compound & case & functional & remark & result \\
\hline
low-density amorphous InGaZnO$_{4}$ (5.53 g/cm³) & Zn atom (neighbours O at 1.86, 1.88 and 1.89 Å; nearest metal Ga at 2.94 Å; 3.48 Å from the defect) at interstitial H (charge +1; as a hydroxyl; nearest metals Ga at 2.4 Å, In at 2.7 Å, Ga at 2.8 Å, Zn at 2.9 Å and In at 3.5 Å) & r2SCAN & not checked against measurements; a learned potential made the glass; without the cell's charged background, about 0.2 eV higher per unit of positive charge; with the core hole its sign may differ & initial-state Zn 1s core-level binding energy shift relative to the Zn average in the defect-free film 0.56 eV; initial-state Zn 1s core-level shift (CLS) from the same atom's binding energy in the pristine structure 0.69 eV \\
OH-terminated amorphous SiO$_{2}$ (4.1 OH nm⁻²) & H2O adsorbed on a full inhibitor layer of HCOOH (bound by HCOOH + OH* → CHO2* + H2O; 4.1 per nm²), 1.45 nm² supercell & transition-state theory on optB88-vdW//r2SCAN+rVV10 & r2SCAN+rVV10 missed its lab check on layers' densities and losses; one patch of a glass that a learned potential made; the reference surface relaxed to a lower form; the slab has a lower form & Arrhenius parameter E$_{a}$ of molecular desorption at 250 °C 0.46 eV; log10 of the first-order rate constant for molecular desorption in s⁻¹ at 150 °C 9.4; log10 of the first-order rate constant for molecular desorption in s⁻¹ at 250 °C 10.5; log10 of the first-order rate constant for molecular desorption in s⁻¹ at 350 °C 11.2; log10 of the first-order rate constant for molecular desorption in s⁻¹ at 450 °C 11.7 \\